First-principles data

Task: estimate the r²SCAN result for MnPb<sub>8</sub>O in P4/nmm.
Answer: largest atomic moment 3.89 μB, magnetisation 0.00 T and size of the spin polarisation at Fermi level 0.0 %

Task: estimate the r2SCAN+rVV10 result for BaMnO<sub>2</sub> in Cmcm.
Answer: largest atomic moment 2.41 μB, magnetisation 0.00 T and lead of parallel spins over the best other order -97.2 meV per magnetic atom